Calculated properties

cubic V (vanadium) in No. 229 by DFT-PBE -> average DOS within approximately ±0.2 eV of the Fermi level 1.786 states/eV per atom, mean Fermi speed 3.898 10⁵ m/s, G_VRH 44.12 GPa, Hill Young's modulus EH 122.8 GPa, elastic stiffness constant C11 279.9 GPa, elastic stiffness constant C12 145.0 GPa; vs lab value: shear modulus 46.4 GPa, Young's modulus 134 GPa, C11 229 GPa (single crystal, 300 K), C12 119 GPa (bcc)